Computed values

* the gas-phase protolysis Al(C2H5)3 + CH3CH2OH → Al(CH3CH2O)(C2H5)2 + C2H6: ωB97X-D3(BJ) length of the new aluminum–oxygen bond in the first reaction product 1.70 Å, BO_Mayer(Al–O) of the new bond in product 1 1.14, first product's Hirshfeld charge on aluminum 0.60 e, d(H–C) of the new bond in the second product 1.10 Å, Mayer bond order between the newly bonded H and C atoms in the second product 0.98
* the reactant complex of the gas-phase ligand exchange Si(CH3)2(OCH3)2 + Al(CH3)3 → Si(CH3)3(OCH3) + Al(CH3O)(CH3)2, singlet: ωB97X-D3(BJ) Al-O bond distance (bond that forms during the reaction) 2.01 Å, Mayer bond order (MBO) of the Al–O bond created during the reaction 0.39
* transition structure for formation of Si(CH3)2(OCH3)2 and Al(CH3O)(CH3)2 via gas-phase ligand exchange of Si(CH3)(OCH3)3 with Al(CH3)3, S = 0 pathway: ωB97X-D3(BJ) r(Al–O) for the bond being formed 1.81 Å, Mayer's bond order for the nascent aluminum-oxygen bond 0.65